| Compound | Space group | System | Method | Remark | Vacuum work function [eV] | observed |
|---|---|---|---|---|---|---|
| TaGe2 | - | (0001) film, about 9 Å thick, with Si for the outermost Ge | WC | - | 4.58 | - |
| MoSe4Ta | Cm, no. 8 | free-standing 2D crystal, thickness 1 layer | PBE+D3(BJ) | - | 5.39 | - |
| (10-11)-oriented trigonal Te surface | P3121, no. 152 | film 19.2 angstroms in thickness | r2SCAN | - | 4.80 | Te (P3121): work function 4.73 eV (approximate, photoelectric threshold) |
| Pt2Mo-type VNi2 | Immm | (001) surface, 15.0 Å film | PBE | - | 4.51 | - |
| AuGa2 | Fm-3m | (110) surface, 4.4 Å film | PBE+D3 | - | 4.38 | - |
| NbP | P-6m2 | (11-20) surface, 11.5 Å film | PBEsol | - | 4.10 | - |
| (001)-oriented B12Th surface | Fm-3m, no. 225 | film 7.6 angstroms in thickness | r2SCAN | - | 4.97 | - |
| Sn3GeTe2S2Se4 | - | sheet | PBE | doubtful | 5.07 | - |
| (100)-oriented CaClMoS2 surface | I-4m2, no. 119 | film 5.7 angstroms in thickness | LDA | - | 4.56 | - |
| (10-10)-oriented As2MnNb surface | P-3m1, no. 164 | film 9.3 angstroms in thickness | PBEsol | - | 4.71 | - |
| (11-20)-oriented AsSbSiZn surface | R3m, no. 160 | film 6.1 angstroms in thickness | PBEsol | - | 5.00 | - |
| (101)-oriented ThCr2Si2-type As2BaRh2 surface | I4/mmm, no. 139 | film 11.5 angstroms in thickness | r2SCAN | - | 4.09 | - |
| GeH | - | neutral H vacancy in a sheet, periodic cell with 36 atoms | PBEsol | doubtful | 5.17 | - |
| (010)-oriented AgAl3 surface | C2/m, no. 12 | film 4.4 angstroms in thickness | PBE+D3(BJ) | - | 4.34 | - |
| CrNbS4 | - | free-standing 2D crystal | PBEsol | - | 5.58 | - |
| (100)-oriented GeNiPdSi surface | Pmn21, no. 31 | film 8.4 angstroms in thickness | r2SCAN | - | 4.67 | - |
| (110)-oriented B2Fe3Ni surface | Fmm2, no. 42 | film 7.2 angstroms in thickness | PBEsol | - | 4.54 | - |
| HfZrCN | R3m | (11-20) surface, 8.1 Å film | rev-vdW-DF2 | - | 3.47 | - |
| (010)-oriented BCoFe surface | Ima2, no. 46 | film 7.5 angstroms in thickness | PBE | - | 3.38 | - |
| (110)-oriented AlCdCuMn surface | P4mm, no. 99 | film 8.0 angstroms in thickness | PBEsol | - | 4.45 | - |
| (10-10)-oriented Ag2F surface | P-3m1, no. 164 | film 5.0 angstroms in thickness | LDA | - | 6.26 | - |
| (100)-oriented Co2NiSi6 surface | Immm, no. 71 | film 3.8 angstroms in thickness | PBE | - | 4.70 | - |
| (001)-oriented N3Ti2Zr surface | Immm, no. 71 | film 4.6 angstroms in thickness | r2SCAN | - | 3.41 | - |
| (11-20)-oriented B3P2Sb surface | P3m1, no. 156 | film 10.2 angstroms in thickness | PBE | - | 4.74 | - |